Calculated properties

hexagonal Li2Zn3Si (space group P6_3/mmc) / DFT-PBE / net magnetization 0.00 μ_B/atom
orthorhombic Na2TiOBr4 (space group Imm2) / rev-vdW-DF2 / net magnetization 0.00 μ_B/atom
rhombohedral Cu2ZrCl6 (space group R-3) / r²SCAN+rVV10 / net magnetization 0.00 μ_B/atom
tetragonal La2GeMoO8 (space group I-4) / DFT-r2SCAN / net magnetization 0.00 μ_B/atom
BaZrSi3O9 (space group P-6c2) / r²SCAN+rVV10 / net magnetization 0.00 μ_B/atom
triclinic Cd3Be(SCN)8 (space group P1) / DFT-r2SCAN / net magnetization 0.00 μ_B/atom
Eu2CuO4 (space group I4/mmm) / DFT-r2SCAN / net magnetization 0.00 μ_B/atom
KCuHfSe3 (space group Cmcm) / r²SCAN+rVV10 / net magnetization 0.00 μ_B/atom